Simulation summary

[PBE+D4] HgS2SeZn2 (Imm2), (100) face, 7.9 Å thick layer: CBM depth below vacuum = 4.16 eV
[r2SCAN+D4] Ga2S4Zn, 2D form: CBM depth below vacuum = 3.69 eV
[DFT-PBEsol] P4ThY (Pmn21): average distance from Y to its 9 nearest neighbors = 2.880 Å
[DFT-PBEsol] FeGeHf (P-62m), (10-10) face, 11.2 Å thick layer (remark: doubtful): spin polarisation near the Fermi level = -10.86 %
[DFT-PBE] AlCdInO4 (R3m), Si incorporated on the Al sublattice (Si_Al), sublattice concentration 1/4: unit-cell edge length a = 3.350 Å, length of lattice vector c = 27.30 Å, average distance from the dopant site to its 5 nearest neighbors = 1.782 Å, lattice volume change on a per-atom basis = 0.049 %
[DFT-PBE] C54 Ge2Ti: formation energy = -0.42 eV per atom
[HSE06@PBE] NaYAsBr (R3m), (11-20) surface, 12.4 Å film: theoretical minimum direct band gap = 2.375 eV
[DFT-PBEsol] HfNiSi2 (Pmn21), (100) face, 3.8 Å thick layer: mean nearest-neighbour distance = 2.385 Å, slab thickness between the outermost nuclei = 2.302 Å, shortest interatomic contact = 2.278 Å
[DFT-PBEsol] Li2NbO6Ta (C2): average distance from Li to its 4 nearest neighbors = 2.067 Å
[DFT-r2SCAN] CoNiSi4 (R-3m), (11-20) face, 5.7 Å thick layer: WF = 5.01 eV
[DFT-PBE] Mn (Fm-3m), Ni on a lattice site (Ni_Mn), sublattice concentration 1/27 (remark: doubtful): electronic DOS in a window of about ±0.4 eV centered on the Fermi energy = 1.453 states/eV per atom
[DFT-PBEsol] CoMn2NiP2 (P21/m), (010) face, 6.8 Å thick layer: surface formation energy = 2.34 J m-2